First-principles data

COOH* → CO2* + H* on the Mo/Si-terminated (110) surface of tetragonal MoSi2 / harmonic transition-state theory on rev-vdW-DF2 (remark: this method missed its lab check on barriers) / log10 of the forward rate constant in s⁻¹ (200 °C): 6.3 / log10 of the forward rate constant in s⁻¹ (300 °C): 7.6 / log10 of the forward rate constant in s⁻¹ (400 °C): 8.5 / log10 of the backward rate constant in s⁻¹ (300 °C, per site at unit coverages): 3.3
substrate-free HfO2 film with a thickness of 8 cation layers, cut parallel to the (011) plane of the polar Pca21 crystal, polar axis along c, under -1.5% biaxial strain, 1 OH⁻ adsorbed on the positive surface and 1 H⁺ on the negative surface per 36 Å² cell / PBEsol on r2SCAN+rVV10 geometries (remark: not checked against measurements; sensitive to the arrangement of H) / vacuum level at the polarization's positive face minus that at its negative face: 0.83 eV
GeCl4 adsorbed on bare NiAl(110), coverage 1.08 per nm², reacted: split into GeCl3 (on Al and Ni) and Cl (on Al and Ni), 1 Ge-Cl bond opened / rev-vdW-DF2 (remark: the same calculation in r2SCAN+rVV10 missed its lab check; other products may be lower) / reactive adsorption energy from the gas (negative if exothermic): -2.44 eV
anatase-type GeO2, I41/amd structure at its equilibrium lattice parameters / GGA-PBEsol (remark: not checked against measurements) / lowest zone-center optical phonon (24-atom cell, no LO-TO splitting): 94 cm-1 / highest zone-center optical phonon (24-atom cell, no LO-TO splitting): 794 cm-1